DFT results

Within DFT-r2SCAN, monoclinic Ir5 Ni2 Rh2 in C2/m, #12 is found to have a sizes of spin moments (with spin-orbit coupling, Ni) of 0.56 μB and a sizes of spin moments (with spin-orbit coupling, Rh) of 0.19 μB. monoclinic trivanadium tetrasulfide in C2/m, #12 was studied in DFT-r2SCAN, where its shear modulus equals 64.3 GPa, its Young's modulus equals 154 GPa, its Poisson ratio equals 0.20, its density equals 4.01 g/cm³, its hydrostatic bulk modulus equals 83.3 GPa and its universal anisotropy index equals 0.24. SrCa2Ti2O7 in P42/mnm was studied in DFT-r2SCAN, where its energy above hull equals 10 meV/atom, its cohesive energy equals 6.34 eV/atom and its density equals 4.26 g/cm³. Within r2SCAN+rVV10, monoclinic Ce2 La1 Se6 Tl3 in C2/m, #12 is found to have a mean Bader basin volume (Tl) of 31.9 Å³, a mean Bader basin volume (La) of 22.2 Å³, a mean Bader basin volume (Ce) of 21.5 Å³ and a mean Bader basin volume (Se) of 35.6 Å³.